Simulation summary

* Cd₂SnSiO₆ (space group R3, rhombohedral), -3.6% (101̄0) biaxial strain: GGA-PBEsol mean electron effective mass 0.22 m_e